Calculated properties

RuIrSr4 in P4/mmm, #123 | DFT-HSE06 (remark: doubtful: the cell and its end members may not have kept one structure) | mixing energy relative to Sr2Ir and Sr2Ru in the Fm-3m structure: -5.958 meV atom⁻¹